## CuPt-ordered In0.5Al0.5P [R3m, #160], biaxially strained by -1.5% in the (0001) plane
PBEsol+D3(BJ) results
mean atomic volume: 22 Å3/atom